DFT results

With PBEsol+DMFT, we obtain for rhombohedral HfNb3Mo3Al in R3 a largest paramagnetic-state d-shell local moment at long times of 0.078 μB, a maximum short-time (τ = 0) d-shell moment of 1.778 μB and an effective mass enhancement of 1.106.
Calculations on tetragonal Ru2CoPt4Cu in P4/mmm (-0.5% (001) biaxial strain) with PBEsol+DMFT yield a largest paramagnetic-state d-shell local moment at long times of 1.250 μB, a maximum short-time (τ = 0) d-shell moment of 1.800 μB and an effective mass enhancement of 1.988.
With PBEsol+DMFT, we obtain for tetragonal Ru2PtGa3 in P4/mmm a largest paramagnetic-state d-shell local moment at long times of 0.055 μB, a maximum short-time (τ = 0) d-shell moment of 1.431 μB and an effective mass enhancement of 1.115.
Calculations on tetragonal CrNi6Sb in P4/mmm with PBEsol+DMFT yield a largest paramagnetic-state d-shell local moment at long times of 2.536 μB and a maximum short-time (τ = 0) d-shell moment of 3.070 μB.
With PBEsol+DMFT, we obtain for rhombohedral MgCoSn2O6 in R3 a largest paramagnetic-state d-shell local moment at long times of 2.884 μB and a maximum short-time (τ = 0) d-shell moment of 2.906 μB.
With PBEsol+DMFT, we obtain for Mn2CoSi3 in Cmmm (+4.5% uniaxial strain along [100]) a largest paramagnetic-state d-shell local moment at long times of 1.546 μB and a maximum short-time (τ = 0) d-shell moment of 2.343 μB.
Calculations on tetragonal CoNi4Fe3 in I4/mmm (same cell size and shape as CoPt4Fe3) with PBEsol+DMFT yield a largest paramagnetic-state d-shell local moment at long times of 2.750 μB and a maximum short-time (τ = 0) d-shell moment of 2.901 μB.
Calculations on Nb2Co4Al3 in P-3m1 with PBEsol+DMFT yield a largest paramagnetic-state d-shell local moment at long times of 0.616 μB, a maximum short-time (τ = 0) d-shell moment of 1.726 μB and an effective mass enhancement of 1.862.
With PBEsol+DMFT, we obtain for monoclinic VPtSe3Te in Pm a largest paramagnetic-state d-shell local moment at long times of 1.226 μB and a maximum short-time (τ = 0) d-shell moment of 2.030 μB.
Calculations on CuMoSe4 in P-1 with PBEsol+DMFT yield a largest paramagnetic-state d-shell local moment at long times of 0.230 μB, a maximum short-time (τ = 0) d-shell moment of 1.802 μB and an effective mass enhancement of 1.125.
With PBEsol+DMFT, we obtain for cubic CrFe3 in Pm-3n a largest paramagnetic-state d-shell local moment at long times of 1.518 μB, a maximum short-time (τ = 0) d-shell moment of 2.306 μB and an effective mass enhancement of 3.788.
With PBEsol+DMFT, we obtain for tetragonal Zr2PdSi2 in P4/mbm a largest paramagnetic-state d-shell local moment at long times of 0.010 μB, a maximum short-time (τ = 0) d-shell moment of 0.799 μB and an effective mass enhancement of 1.006.
Calculations on MgLuNi2P2 in P-3m1 (on the lattice of MgLaNi2P2) with PBEsol+DMFT yield a largest paramagnetic-state d-shell local moment at long times of 0.081 μB, a maximum short-time (τ = 0) d-shell moment of 0.949 μB and an effective mass enhancement of 1.264.
Calculations on tetragonal LaTiAl2O6 in P4/mmm with PBEsol+DMFT yield a largest paramagnetic-state d-shell local moment at long times of 0.985 μB and a maximum short-time (τ = 0) d-shell moment of 1.272 μB.
With PBEsol+DMFT, we obtain for LaRuSi2 in Cmcm a largest paramagnetic-state d-shell local moment at long times of 0.061 μB, a maximum short-time (τ = 0) d-shell moment of 1.430 μB and an effective mass enhancement of 1.052.
With PBEsol+DMFT, we obtain for orthorhombic TcPt3O6 in Cmmm (+1.5% (010) biaxial strain) a largest paramagnetic-state d-shell local moment at long times of 0.051 μB, a maximum short-time (τ = 0) d-shell moment of 1.123 μB and an effective mass enhancement of 1.016.